Simulation summary

Within transition-state theory on r²SCAN+rVV10 (no better than guessing on published processes), the initial uptake of bis(ethylcyclopentadienyl)ruthenium with no inhibitor on bare Ru(0001) versus hydroxylated rutile SnO2(110), with 4.7 terminal OH and 4.7 bridging OH per nm² (precursor at 10 Pa) (remark: this method missed its lab check on sticking probabilities; first steps on ideal surfaces, not a film's selectivity; this approach missed its lab check on selectivity; uptake on Ru(0001) may be too high) is found to have a log10 of the uptake rate ratio of Ru(0001) to SnO2 at 150 °C of 19.2, a log10 of the uptake rate ratio of Ru(0001) to SnO2 at 250 °C of 16.3 and a log10 of the uptake rate ratio of Ru(0001) to SnO2 at 350 °C of 14.3.